{"formula": "hydrogen interstitial (H_i) in a-In-Ga-Mg-O with In:Ga:Mg = 1:1:1", "xc": "DFT-HSE06", "remark": "a learned potential made the glass; not checked against measurements", "σ of the lowest one-hop proton barrier to another O over sites, charge +1 [eV]": 0.30}